Simulation summary

We ran TASK on r²SCAN+rVV10 geometries on arsenic-doped 2H-MoS2 (P63/mmc) at a doping level of 7.7×10²⁰ atoms/cm³ (2.08% S-site substitution) (bulk layered structure, periodically repeated neutral impurities, r2SCAN+rVV10 lattice of the pure host, spin-orbit coupling not included) (remark: the same calculation in HSE06 missed its lab check) and found that its c-axis optical effective mass of the pure host with the Fermi level rigidly shifted to give the same hole density is 1.02 m_0 and its optical mass m*_opt normal to c (undoped host, rigid bands, same hole concentration) is 0.748 m_0. We ran DFT-r2SCAN on one boron atom captured by a single vacancy in cubic molybdenum [#229] (nearest neighbors of B: 13 Mo) (remark: not checked against measurements) and found that its ZPE-uncorrected E_bind(B_i–vacancy) with attraction taken as positive is 2.67 eV and its E_b of interstitial B to the vacancy (with ZPE, E_b > 0 for attraction) is 2.76 eV. We ran rev-vdW-DF2 on the reaction Al(iPr-amd)(CH3)2* → Al(CH3)2* + iPr-amd* on Cu(111) (iPr-amd: N,N'-diisopropylacetamidinate) and found that its d_TS(Al-N), breaking bond is 3.08 angstrom, its rigid-slab imaginary frequency at the first-order saddle point, given as a positive number is 72 cm^-1, its Bader charge on the adsorbate in the transition state (net) is 0.02 e and its ZPE difference between transition state and initial state is 0.00 eV. We ran optB88-vdW//rev-vdW-DF2 on the reaction CH2C(CH)CH2* → CH2C(C)CH2* + H* on Mo/N-terminated β-Mo2N(001) (remark: the same calculation in rev-vdW-DF2 missed its lab check; the program warned about an electronic state) and found that its activation barrier relative to the adsorbed reactant is 0.25 eV. We ran ωB97M-V/SMD//B3LYP-D4 on the reaction of HCl with Ge(OH)2F–OSiH3 (model compound for oxidized SiGe) that cleaves the Ge–O linkage in aqueous solution (explicit solvation by 3 extra waters, 1 molar etchant in preassociated form, associative channel) (remark: this method missed its lab check; in ωB97M-V/SMD it lies below a neighboring minimum, so is no barrier from that side) and found that its ΔG of TS2 vs. separated reactants (H transfer, 25 °C) is 16.6 kJ mol⁻¹. We ran DLPNO-CCSD(T)/CBS//B3LYP-D4 plus ωB97M-V/SMD solvation with no outer waters and a literature proton hydration energy on the aqueous equilibrium [HfCl3(OH)(H2O)2] ⇌ [HfCl3(OH)2(H2O)]⁻ + H⁺ (remark: the same calculation in ωB97M-V/SMD missed its lab check; the method's mean absolute error on like measurements is 4.4 log units) and found that its acid ionization constant (pK_a) at 25 °C is 1.9. When initially bare Si0.5Ge0.5(100), with buckled dimers (p(2×2)), after adsorbing 6.5 HCl per nm² (simulation cell with a 1.23 nm² cross-section parallel to the surface) is calculated with rev-vdW-DF2//r²SCAN+rVV10 (remark: a rebuilt layer, which a real surface needn't reach; one random arrangement of the alloy; r2SCAN+rVV10 missed its lab check on level shifts), the E_vac(modified) − E_vac(unmodified), each relative to the potential deep in the slab is 0.42 eV. We ran PBE0-D3(BJ)//ωB97X-D3(BJ) on gaseous AlMe(OEt) (name: ethoxo(methyl)aluminium) (remark: not checked against measurements) and found that its VIE is 7.30 eV, its adiabatic ionization potential is 6.40 eV, its electron affinity (vertical) is 0.70 eV, its AEA is 1.01 eV and its vertical detachment energy of the anion is 1.26 eV. When cubic scandium trialuminide [#221] is calculated with RPBE + defect scattering theory (remark: not checked against measurements), the ρ_0 per at.% excess Al (dilute limit, Sc vacancies) is 16.9 μΩ cm. When adsorbed SiBrCl2 on the Si termination of C49-TiSi2(021) (indexed with a < c < b) is calculated with rev-vdW-DF2 (remark: some starts fell apart, so it may be short-lived), the net charge of the adsorbed species by Bader analysis is -0.31 e, the work function change upon adsorption at one adsorbate per 1.36 nm² is 0.09 eV and the top harmonic vibrational frequency of the adsorbed species is 522 cm^-1. When the gas-phase dissociative electron attachment e⁻ + ScMe3 → ScMe2⁻ + CH3 is calculated with CCSD(T)//ωB97X-D3(BJ) (remark: not checked against measurements; spin-contaminated), the thermochemical threshold at 0 K is 2.08 eV. When the reaction Al(C2H5)Cl2* → Al(C2H5)Cl* + Cl* on Al/Rh-terminated RhAl(110) is calculated with r²SCAN+rVV10//rev-vdW-DF2 (remark: the same calculation in rev-vdW-DF2 missed its lab check), the activation barrier relative to the adsorbed reactant is 0.13 eV and the apparent activation barrier, referenced to the gas-phase reactant is -2.07 eV. We ran r²SCAN+rVV10 with HSE06 band edges on a N interstitial in monoclinic arsenic(III) selenide [#12] (atoms exchanged with reservoirs of the pure elements) (remark: a lower state may be missing; not checked against measurements) and found that its formation energy with the Fermi level at midgap is 1.82 eV and its energetically most favorable charge state, Fermi level halfway between VBM and CBM is -1 e. We ran DFT-HSE06 on polar orthorhombic (space group No. 29) ZrO2 co-substituted with Y (12.5% of cation sites) and Ti (6.25% of cation sites) plus compensating O-site vacancies (3.12% of O sites) (stress-free, Zr26Y4Ti2O62 SQS supercell, one configuration) (remark: not checked against measurements; the polar phase is strongly distorted) and found that its mean high-frequency relative permittivity is 4.59. When the reaction [C4H10O3P]* + Ru(PhEt)(Et-chd) → [C4H10O3P]Ru(PhEt)* + Et-chd (Ru(PhEt)(Et-chd) = (1-ethyl-1,4-cyclohexadiene)(ethylbenzene)ruthenium) at a full inhibitor layer of butylphosphonic acid (bound by BuPO3H2 → PC4H10O3* + ½ H2; 5.6 per nm²) on bare (100) face of TiN (cell footprint 1.78 nm²) is calculated with r²SCAN+rVV10 (remark: not checked against measurements; from a constrained structure, not a true saddle; its electronic state is in doubt), the activation energy E_a referenced to the adsorbed state is 8.93 eV. When NiCuSb2 [P-3m1] (r2SCAN structure) is calculated with LAK + Boltzmann transport with a constant relaxation time (remark: the same calculation in r2SCAN missed its lab check on Hall coefficients for a constant mean free path; the mean Hall coefficient's sign depends on the scattering that is assumed), the initial slope dρ_H/dB of the ordinary Hall resistivity for B ∥ a at 295 K (negative if electron-like) is 0.227 ×10⁻¹⁰ m³/C, the initial slope dρ_H/dB of the ordinary Hall resistivity at 295 K for B ∥ c (negative if electron-like) is 0.683 ×10⁻¹⁰ m³/C and the orientationally averaged weak-field ordinary Hall coefficient at 295 K is 0.379 ×10⁻¹⁰ m³/C. When a single gas-phase pair of neutral Ga and Sr atoms (different orbitals for different spins, lowest state found) is calculated with scalar-relativistic r²SCAN, the S² expectation value at an internuclear distance of 0.6 Å is 3.77, the S² expectation value at an internuclear distance of 0.7 Å is 3.77, the S² expectation value at an internuclear distance of 0.8 Å is 3.77, the S² expectation value at an internuclear distance of 0.9 Å is 0.77, the S² expectation value at an internuclear distance of 1 Å is 0.76 and the S² expectation value at an internuclear distance of 1.1 Å is 0.76. When the gas-phase dissociative electron attachment e⁻ + TiFCl3 → TiFCl2 + Cl⁻ is calculated with CCSD(T)//ωB97X-D3(BJ) (remark: not checked against measurements; some of this molecule's thresholds have a large triples correction), the thermochemical threshold at 0 K is 0.44 eV. When an O atom (bonded to 4 Ga; 2.47 Å from the defect) at an O vacancy holding one H (charge -1; as H on metal; the missing O was bonded to 3 Ga; nearest metals Ga at 1.3 Å, Ga at 1.6 Å, Ga at 2.6 Å, Ga at 3.5 Å and Ga at 3.5 Å) in amorphous Ga2O3 is calculated with HSE06 on r²SCAN geometries (remark: such values missed their lab check; a learned potential made the glass; metals trap two of the electrons, and in HSE06 such forms are almost never as stable as charge +1), the oxygen-17 quadrupolar coupling C_Q is -1.82 MHz. When an As-on-N substitution in β-trisilicon tetranitride (charge 0, on the N site with 3 Si at 1.73 to 1.74 Å, atom: As with 3 Si at 2.16 to 2.19 Å and 2 N at 2.78 to 2.79 Å, part of the defect) is calculated with HSE06 ΔSCF on r²SCAN geometries (remark: such values missed their lab check), the As 3d core-level binding energy shift relative to substitutional As on the Si site in charge state +1 is -5.14 eV. When a Mn-on-Si substitution in 4H-carborundum (global-minimum configuration found for each charge state) is calculated with DFT-r2SCAN (remark: not checked against measurements), the defect relaxation volume for q = 0 is 2.7 Å^3, the formation energy sensitivity to equibiaxial tensile strain in the (001) plane for the defect with charge 0, ∂E_form/∂ε is -9 meV/% and the strain derivative of the defect formation energy under uniaxial tension along [100], charge state 0 is -4 meV/%. We ran DD-r²SCAN on the H-vacancy pair (H_i–V_O) in monoclinic indium gallium zinc oxide [#10] (ordered cations, ground-state configuration in each charge state) (remark: not checked against measurements) and found that its P_min (q = +1, E_F at VBM), lowest principal value of the elastic dipole tensor P_ij (P > 0 for expansion) is -3.7 eV, its middle eigenvalue of the elastic dipole tensor, charge state +1, E_F at the valence band maximum (positive for lattice expansion) is -0.9 eV and its highest principal component of the elastic dipole tensor, P_max (charge state +1, Fermi level at the valence band maximum, positive for expansion of the host) is 3.4 eV. When the gas-phase dissociative ionization e⁻ + CoBr(CO)2 → Co(CO)2 + Br⁺ + 2 e⁻ is calculated with B2GP-PLYP-D3(BJ)//ωB97X-D3(BJ) (remark: not checked against measurements; the double hybrid and the other functionals disagree; spin-contaminated), the thermochemical threshold at 0 K is 14.14 eV. We ran transition-state theory on optB88-vdW//r²SCAN+rVV10 on (dimethylamino)trimethylsilane adsorbed on a-HfO2 with an OH site density of 6.7 sites/nm² (1.19 nm² surface unit cell, gas-phase pressure of 10 Pa) (remark: not checked against measurements; one patch of a glass that a learned potential made) and found that its log10 of the equilibrium site occupancy (fraction of sites) by the intact molecule at 250 °C, neglecting reactions is -4.9. When the C54 TiSi2(001) / 3 atomic planes of Ta-terminated rock-salt TaN(111) / bcc Mo(110) junction (lowest layer first, 2D unit cells matched 6:14:16, largest strain 2.5%, 18° then 0° between close-packed rows of neighboring crystals, shortest axis a, longest axis c) is calculated with DFT-r2SCAN (remark: an idealized interface), the out-of-plane separation Δz between the adjoining surfaces of TaN and the lower TiSi2 is 2.27 angstrom, the smallest silicon-nitrogen distance between the lower TiSi2 and the TaN is 3.48 angstrom, the smallest silicon-tantalum distance between the lower TiSi2 and the TaN is 2.47 angstrom, the smallest titanium-nitrogen distance between the lower TiSi2 and the TaN is 3.72 angstrom and the smallest titanium-tantalum distance between the lower TiSi2 and the TaN is 2.66 angstrom. When the reaction Ga(C2H5)3(g) → Ga(C2H5)2* + C2H5* (dissociative adsorption) at two bonded surface atoms (bare Si and bare Si) on otherwise hydrogen-terminated Si(110) surface (cell cross-section 1.25 nm² parallel to the surface) is calculated with r²SCAN+rVV10, the bond distance of the new Ga-Si bond in the product state is 2.43 angstrom and the bond distance of the new C-Si bond in the product state is 1.91 angstrom. When aniline adsorbed on α-cristobalite SiO2(101) with 4.9 single silanols per nm² (undissociated, 0.61 molecules/nm²) is calculated with r²SCAN+rVV10, the net charge of the adsorbed species by Bader partitioning is 0.07 e and the E_vac(after adsorption) − E_vac(before adsorption) is -0.40 eV. When the gas-phase reaction W(OiPr)6 + H2O → W(OH)(OiPr)5 + iPrOH is calculated with PBE0-D3(BJ) (remark: not checked against measurements; the barrier from the reactants' complex may be much higher), the Δ‡H (one step, 298 K, from separated reactants) is 86.0 kJ mol⁻¹ and the activation entropy ΔS‡ at 298 K and 1 bar, elementary step, referenced to the isolated reactants is -173 J/(mol K). When AuCd-type PtMo (at the r2SCAN equilibrium geometry, lattice constants ordered b < a < c) is calculated with DFT-HSE06, the specific Sharvin conductance, (111) plane is 0.772 ×10¹⁵ S/m². When atomic Cl adsorbed on bare tetragonal W2N(001), of the β-Mo2N type (adsorbate density 0.68 nm^-2) is calculated with vdW-DF2 (remark: the same calculation in r2SCAN+rVV10 missed its lab check; the surface is metastable, as it has a lower form), the adsorption energy E_ads (negative = exothermic) is -3.92 eV and the adsorption energy relative to ½ Cl2 is -2.78 eV. When antipolar Pbca Hf0.5Zr0.5O2 co-doped with 3.12% Ga on the cation sublattice and 1.56% F on the anion sublattice (stress-free, Zr16Hf15GaO63F SQS supercell, one configuration) is calculated with DFT-r2SCAN (remark: not checked against measurements), the shortest pseudocubic lattice parameter is 5.022 angstrom, the intermediate pseudo-cubic cell parameter is 5.075 angstrom and the longest edge of the pseudocubic cell is 5.245 angstrom. We ran PBEsol on r²SCAN+rVV10 geometries on the perovskite compound LaLuO3 ((001) film, +3% epitaxial strain, P21/m structure, pseudocubic cell with a ≤ b) (remark: this method missed its lab check) and found that its electronic dielectric constant along a is 4.70, its optical dielectric constant along the b axis is 4.50 and its c-axis electronic dielectric constant is 4.65.